Simulation summary

trigonal Li₂Mg₄GeAs₂ [P3̄m1, no. 164] by r2SCAN meta-GGA → enthalpy of formation -0.70 eV per atom